First-principles data

| Crystal | Symmetry | Theory | Remark | Result | expt. |
|---|---|---|---|---|---|
| monoclinic Ni₂PdCl₆ | #11 | r2SCAN+rVV10 | - | largest site-resolved magnetic moment 1.59 μB; magnetic polarization J 0.00 T; energy change from FM to the most stable non-FM ordering -5 meV per magnetic atom | - |
| rhombohedral Y₃MnTe₆ | #146 | PBE | - | largest site-resolved magnetic moment 3.94 μB; magnetic polarization J 0.14 T; absolute value of the spin polarization at EF 95 %; energy change from FM to the most stable non-FM ordering 10 meV per magnetic atom | - |
| rhombohedral U₄C₂N | #166 | r2SCAN | the magnetic order is undecided | largest site-resolved magnetic moment 1.59 μB; magnetic polarization J 0.00 T; absolute value of the spin polarization at EF 0.0 %; energy change from FM to the most stable non-FM ordering -2.2 meV per magnetic atom | - |
| Sm3Bi | I-4 | r2SCAN | 4f moments left out | largest site-resolved magnetic moment 0.11 μB; magnetic polarization J 0.04 T; absolute value of the spin polarization at EF 28 %; energy change from FM to the most stable non-FM ordering 29 meV per magnetic atom | - |
| β-chromium arsenate | - | r2SCAN+U | the magnetic order is undecided | largest site-resolved magnetic moment 2.41 μB; magnetic polarization J 0.52 T | - |
| monoclinic La₂Fe₂S₅ | #4 | PBE | - | largest site-resolved magnetic moment 3.09 μB; magnetic polarization J 0.00 T; energy change from FM to the most stable non-FM ordering -35 meV per magnetic atom | - |
| triclinic GdLu₂ScO₆ | #2 | PBE | - | largest site-resolved magnetic moment 6.77 μB; magnetic polarization J 0.00 T; energy change from FM to the most stable non-FM ordering -5 meV per magnetic atom | - |
| trigonal Li₅Co₂F₁₂ | #149 | r2SCAN+U | the magnetic order is undecided | largest site-resolved magnetic moment 3.15 μB | - |
| CuMn3Cl8 | C2/m | r2SCAN+U+rVV10 | - | largest site-resolved magnetic moment 4.42 μB; magnetic polarization J 0.64 T; energy change from FM to the most stable non-FM ordering 10 meV per magnetic atom | - |
| tetragonal BaMnSn | #129 | r2SCAN | - | largest site-resolved magnetic moment 4.30 μB; magnetic polarization J 0.00 T; absolute value of the spin polarization at EF 0.0 %; energy change from FM to the most stable non-FM ordering -144 meV per magnetic atom | - |
| Co5Se4I2 | P-4m2 | r2SCAN+rVV10 | - | largest site-resolved magnetic moment 2.34 μB; magnetic polarization J 0.00 T | - |
| KV3Te3 | P-1 | r2SCAN | - | largest site-resolved magnetic moment 1.78 μB; magnetic polarization J 0.00 T; energy change from FM to the most stable non-FM ordering -205 meV per magnetic atom | - |
| orthorhombic Eu₂InC | #63 | r2SCAN | - | largest site-resolved magnetic moment 6.55 μB; magnetic polarization J 0.00 T; absolute value of the spin polarization at EF 0.0 %; energy change from FM to the most stable non-FM ordering -6 meV per magnetic atom | - |
| MnSO4 | I41/amd | PBE | - | largest site-resolved magnetic moment 4.31 μB; magnetic polarization J 0.00 T; energy change from FM to the most stable non-FM ordering -16 meV per magnetic atom | MnSO4 (CrVO4 type): ordered moment 4.8 μB (for Mn, neutron diffraction) |
| tetragonal GdMg₄Au₄ | #139 | r2SCAN | - | largest site-resolved magnetic moment 7.14 μB; magnetic polarization J 0.00 T; absolute value of the spin polarization at EF 0.0 %; energy change from FM to the most stable non-FM ordering -1 meV per magnetic atom | - |
| monoclinic LiFeMoO₄Cl | #11 | r2SCAN+U | - | largest site-resolved magnetic moment 3.39 μB; magnetic polarization J 0.00 T; energy change from FM to the most stable non-FM ordering -21 meV per magnetic atom | - |